r²SCAN+rVV10 run on wurtzite ZnO with Mg on 66.7% of the cation sites, (0001) film at +1% biaxial strain, one quasi-random Mg32Zn16O48 cell (remark: this method missed its lab check) finished: ε∞ perpendicular to c = 3.19, high-frequency relative permittivity ε∞ along c = 3.26
ωB97M-V/SMD//B3LYP-D4 run on aqueous cleavage of the Si-O bond of Si(OPO(OH)2)(OSiH3)2-OSiH3 (a cluster model of SiO2) by water, in neat water with 3 additional explicit waters, associative route (remark: this method missed its lab check) finished: electronic energy of INT3 (adduct) relative to the separated reactants = -28.3 kJ/mol, ΔE_elec of TS4 (Si–O cleavage) vs. separated reactants = -21.4 kJ/mol, electronic energy of the product complex relative to the isolated reactants = -60.8 kJ/mol
r²SCAN+rVV10 run on bare (100) face of TiN, reaction SiMe(NMe2)3 → SiMe(NMe2)2* + NMe2* (SiMe(NMe2)3 = tris(dimethylamino)(methyl)silane), surface cell area 1.16 nm² (remark: this method missed its lab check on barriers) finished: reaction barrier from the adsorbed state = 0.61 eV, transition-state energy relative to the separated reactants = -0.70 eV
r²SCAN+rVV10//rev-vdW-DF2 run on the reaction Ru(cyclo[CH2CHCHCHCHCH])(cymene)* → Ru(cymene)* + cyclo[CH2CHCHCHCHCH]* on Ru(10-15), cymene: p-cymene (remark: the same calculation in rev-vdW-DF2 missed its lab check) finished: barrier height from the adsorbed reactant to the transition state = 0.43 eV